compound  symmetry  system  theory  workfunction [eV]
Ta2Mn3Co  R-3m  (12-32) surface  r²SCAN  4.0